DFT results

## Sc2Mo2BC2 [P1]
DFT-r2SCAN results
volume: 13 Å³ per atom

## zinc telluride (ZnTe), P dopant on a Zn site (PZn), 1 in 16
DFT-r2SCAN results
net spin moment of the cell: 1 μB
largest spin moment on one atom: 0.435 μB

## Ba4PoI4 (110) [C2/m], 9.2 Å film
N12 results
electron affinity: 2.2 eV

## CuNi5Sb2 (copper nickel antimonide) [I4/mmm]
MACE-MPA-0 (machine-learned potential) results
bulk modulus: 149 GPa

## V-Al compound V5Al3 [I-4m2]
DFT-PBEsol results
bulk modulus: 163 GPa

## Ru-Cu-Ni compound RuCu6Ni2 [Immm]
DFT-r2SCAN results
density of states within about 0.4 eV of the Fermi level: 0.738 states/eV per atom
spin polarisation near the Fermi level: -43.29 %
shear modulus (Hill average): 61.10 GPa
Young's modulus (Hill average): 164.9 GPa
largest spin moment on one atom: 1.314 μB
energy of mixing from RuNi8 and RuCu8 in the I4/mmm structure: 42.31 meV/atom

## Y2Sn3Sb (yttrium tin antimonide) [I4_1/amd]
DFT-PBEsol results
density of states within about 0.4 eV of the Fermi level: 0.384 states/eV per atom

## Ti10PdSb5 [C2], neutral Pd-on-Ti antisite (6-fold site), 32-atom cell
DFT-PBEsol results
density of states within about 0.4 eV of the Fermi level: 1.017 states/eV per atom

## alpha-calcium fluoride, Nb dopant on a Ca site (NbCa), 7.69% Nb
DFT-r2SCAN results
remark: doubtful: a missing or small moment may come from starting with too little spin, or none
net spin moment of the cell: 1 μB
largest spin moment on one atom: 0.690 μB

## Co-Ni-Cu-Al compound CoNiCuAl3 [P4mm], (110) face, 8.1 Å film
SOGGA results
net moment: 0.0 μB per atom

## MoCu3Se4 (molybdenum copper selenide) [P-43m], neutral Se antisite on the Mo site (SeMo), 32-atom cell, from the pure elements
r²SCAN+D3(BJ) results
defect formation energy: 2.2 eV

## LaRhNP [P4/nmm], (100) surface, 5.8 Å film
DFT-r2SCAN results
surface energy: 1.5 J/m²

## Fe-Co-Ni compound Fe3CoNi [R3m]
PBEsol+DMFT results
remark: not the ground state
largest lasting moment of a d shell in the paramagnet: 1.522 μB
largest instantaneous moment of a d shell: 2.260 μB
mass enhancement of the quasiparticles: 2.756

## AlIn3PAsSb2 [Amm2]
OFR2 results
volume: 29 Å³ per atom

## VPd [P4/nmm]
optB86b-vdW results
remark: doubtful
mean Fermi velocity: 2.781 10⁵ m/s

## In3Al2N2P3 (100) [Imm2], 3.8 Å film
r²SCAN+D3(BJ) results
ionization potential: 5.3 eV

## La4CSe3 (110) [P2/c], 10.7 Å film
MS-PBEl results
work function: 2.2 eV

## Ir-Co compound Ir4Co [R-3m], (0001) face, 10.8 Å film
PET-OMat-S (machine-learned potential) results
surface energy: 2.3 J/m²

## Cd-La-Li compound Cd4LaLi [Pmma]
MS-B86bl results
density of states within about 0.4 eV of the Fermi level: 0.532 states/eV per atom

## Ir-Cu-Pd compound Ir4CuPd3 [C222]
DFT-PBEsol results
longitudinal speed of sound in a polycrystal: 5.159 km/s
transverse speed of sound in a polycrystal: 2.697 km/s
elastic Debye temperature: 373.9 K

## wattersite CrHg5O6, neutral Hg vacancy defect (VHg) (site 2 of 3), 24-atom cell
DFT-r2SCAN results
remark: doubtful: the result may have an error that comes from the set-up or the analysis
mean outward shift of the defect site's first shell of neighbours: 0.332 Å

## Pb4SeTe3 [Pmmm]
HLE17 results
calculated widest gap near the Fermi level: 1.080 eV
calculated gap between filled and empty levels: 1.080 eV

## Mg-Hf-Sn compound MgHfSn2 [R-3m]
AM05 results
remark: doubtful: it includes the strain energy of another functional's geometry
energy of formation: -0.2 eV per atom

## Ba-Mg-La compound Ba3Mg4La [P4/mmm], (110) face, 14.6 Å film
DFT-r2SCAN results
calculated band gap: 0.0 eV

## BaPbHf2O6 (barium lead hafnium oxide) [Imm2], S dopant on an O site (SO) (site 1 of 3), 1 in 18
DFT-r2SCAN results
calculated widest gap near the Fermi level: 3.427 eV
calculated gap between filled and empty levels: 3.427 eV

## zirconia (ZrO2) [C2/m]
DFT-PBEsol results
calculated band gap: 4.4 eV
experiment: ZrO2 (phase not stated): band gap = 5.8 eV (gate oxide)

## Hf2MoPtSi2 (hafnium molybdenum platinum silicide) [Pmc2_1], Sn dopant on a Si site (SnSi) (site 1 of 2), 1 in 8
DFT-HSE06 results
density of states within about 0.4 eV of the Fermi level: 0.399 states/eV per atom

## TaWS3Se [Cm]
rVV10 results
density of states within about 0.4 eV of the Fermi level: 0.509 states/eV per atom
shear modulus (Hill average): 32.27 GPa
Young's modulus (Hill average): 80.88 GPa
Poisson's ratio (Hill average): 0.253

## Zn6S3Se2Te [Cm], P dopant on a S site (PS) (site 2 of 3), 1 in 9
DFT-HSE06 results
remark: doubtful: it includes the strain energy of another functional's geometry
substitution energy: 2.4 eV

## Ga2AlP2Sb (010) [Cm], 4.0 Å film
DFT-HSE06 results
surface energy: 0.6 J/m²

## L10 FeNi (110) [P4/mmm], 5.2 Å film
mBEEF results
density of states within about 0.2 eV of the Fermi level: 0.879 states/eV per atom
spin polarisation near the Fermi level: -75.53 %
largest spin moment on one atom: 3.112 μB

## Sc2Ti2Sn2N (scandium titanium tin nitride) [I4/mmm], (001) face, 14.7 Å film
DFT-HSE06 results
calculated band gap: 0.0 eV